HSE06-D3(BJ)//r²SCAN+rVV10 predicts that the reaction Ge2H6(g) → Ge2H5* + H* (dissociative adsorption) at two top atoms that surface each other across a trough (bare Si and bare Si) on H-terminated Si(110) except at the reaction site (surface cell area 1.25 nm²) (remark: not checked against measurements) has an adsorption energy prior to reaction, negative for binding of -0.52 eV and a reaction energy ΔE, separated reactants → product of -2.86 eV.
HSE06-D3(BJ)//r²SCAN+rVV10 with a ωB97M-V cluster correction gives the etch step (*O)3Si(CF3) + HF(g) → (*O)3SiF + CHF3(g) (HF replacing CF3) on α-cristobalite SiO2(101) surface with 4.9 single silanols/nm² (1.63 nm² supercell) (remark: not checked against measurements) a pre-reaction adsorption energy (negative = favorable) of -0.67 eV, an overall reaction energy (isolated reactants to isolated products) of -1.82 eV, an energy of the adsorbed products relative to the separated reactants of -2.07 eV and a desorption energy of the gas-phase product of 0.25 eV.